When ThTaMoO<sub>6</sub> in P2<sub>1</sub>/c is calculated with r2SCAN+U+rVV10, the ρ is 8.59 g/cc and the E<sub>compound</sub> − E<sub>competing</sub> phases is 25 meV/atom.